First-principles data

## gaseous InI, name: indium monoiodide
ωB97X-D3(BJ) results
ZPE: 0.012 eV
harmonic vibrational frequency: 200 1/cm

## Hf(NEtMe)4 adsorbed on Si(111), with one CH3 on each top Si atom, associative (non-dissociative) adsorption at 0.65 nm⁻²
r2SCAN+rVV10 results
E_def(surface): 0.00 eV
energy cost of distorting the adsorbate from its free geometry to its adsorbed geometry: 0.04 eV
E_int between the deformed adsorbate and surface: -0.67 eV
non-local van der Waals contribution to the adsorption energy: -0.51 eV

## dried amorphous SiO2, with strained, exposed Si and 1.4 free OH per nm², C atom (in C6H18MoN3; bonded to 3 H and N; one of 6 alike) of reacted Mo(NMe2)4 (split into C6H18MoN3 (on O) and C2H6N (on Si)), coverage 0.69 per nm²
HSE06 ΔSCF on r2SCAN+rVV10 geometries results
remark: not checked against measurements; one small patch, and a learned potential made the glass; the surface is metastable, as it has a lower form; other products may be lower
core-level C 1s binding-energy shift (relative to C bonded to 3 H and N in gaseous Mo(NMe2)4): -0.09 eV

## gaseous AuMe(CO)⁻, doublet, anion of: carbonyl(methyl)gold
ωB97X-D3(BJ) results
ZPE: 1.109 eV
min. harmonic vib. freq.: 56 1/cm
highest harmonic frequency: 3061 1/cm

## rearranged OH-bearing amorphous InGaZnO4 slab with 1.7 Cl atoms per nm² in place of OH, simulation cell with a 1.16 nm² cross-section parallel to the surface
r2SCAN+rVV10 results
remark: from a provisional projection; one patch of a glass that a learned potential made
pre-modification mean ICOHP of the back bonds to O that survive, at surface Ga that becomes bonded to 1 added Cl: -6.12 eV
average Ga-O back-bond ICOHP after surface modification (unbroken bonds, surface Ga with 1 added Cl): -6.13 eV

## monoclinic hafnium oxide, C substituting for O, O sublattice position coordinated by 3 Hf atoms, mean separation 2.08 Å, total spin magnetization 1 μB (charge state +3), 0 μB (charge state +2)
DFT-r2SCAN results
remark: it has rearranged away from the named sites; one charge is never the lowest (negative U); the spin is unsure; the host also self-traps holes; such energies were too low in their lab check
Eem for hole capture at q = +2 (vertical, if radiative): 1.10 eV
vertical valence-band-to-defect transition energy, initial charge +3: 3.29 eV

## wurtzite-phase ZnO, (0001) thin film, -2% epitaxial strain, lowest unconstrained path found for ferroelectric switching of 48 f.u.
DFT (LDA) results
remark: not checked against measurements
activation barrier for ferroelectric switching: 79.7 meV per formula unit

## TiN/o-Hf0.5Zr0.5O2/TiN stack in short circuit ((001)-oriented Pca2_1 film, Ti-terminated (111) electrodes), 8 cation layers thick, ordered alloy, rock-salt TiN strained to match the film, abrupt interfaces, single domain, polarization referenced to cubic fluorite, 1/2 extra O per outermost cation at the top interface, polarization pointing toward that interface
PBEsol with a finer k-mesh on r2SCAN+rVV10 geometries results
remark: the same calculation in HSE06 missed its lab check
electron barrier height for polarization directed away from the interface: 0.72 eV
Φn (P pointing toward the interface): 0.38 eV
hole SBH at the interface on the tail side of the polarization vector: 3.32 eV
depth of the valence-band maximum below the electrode Fermi level (P toward the interface): 3.66 eV

## clean C54-TiSi2(001), butanethiol adsorbed, cell footprint 1.57 nm²
transition-state theory on optB88-vdW//r2SCAN+rVV10 results
remark: not checked against measurements; the slab has a lower form
Arrhenius E_des for intact molecular desorption at 250 °C: 1.34 eV
log10(k_des/s⁻¹) for molecular desorption at 150 °C: 1.9
log10(k_des/s⁻¹) for molecular desorption at 250 °C: 5.0
log10(k_des/s⁻¹) for molecular desorption at 350 °C: 7.1
log10(k_des/s⁻¹) for molecular desorption at 450 °C: 8.5

## GaN(0001), with three Cl for every four top Ga atoms, one impact of a neutral 25 eV Ne atom, θ = 0° from the surface normal, impact parameter b = 1.42 Å (Cl, height 1.8 Å) and 0.16 Å (Ga, depth 0.1 Å), T_slab = 0 K, depth = 0 at the topmost host atom, negative above
r2SCAN molecular dynamics results
remark: one trajectory, not a mean
kinetic energy of the projectile at t = 28.7 fs: 13.63 eV
kinetic energy of the projectile at t = 33.6 fs: 8.69 eV
kinetic energy of the projectile at t = 44.5 fs: 4.80 eV
kinetic energy of the projectile at t = 68.6 fs: 7.81 eV
kinetic energy of the projectile at t = 91.6 fs: 8.92 eV
kinetic energy of the projectile at t = 105.5 fs: 9.20 eV

## single Ni atom on unsupported 1H-phase WSe2 monolayer with one W atom removed
RPBE on r2SCAN+rVV10 geometries results
remark: the same calculation in r2SCAN+rVV10 missed its lab check; the saddle is unconfirmed
penetration transition-state energy vs. free atom: -5.55 eV
transition-state energy for passing through the sheet, relative to an adatom on the pristine sheet: -3.54 eV

## single adsorbed rhodium atom on the uncovered (100) facet of c-TaN in its distorted geometry, not reacted with the substrate
r2SCAN+rVV10 results
remark: this method missed its lab check; the slab's magnetism may be an artefact; a soft, vacancy-free slab, unlike the real crystal
−E_ads, relative to the free atom (positive for stable adsorption): 4.48 eV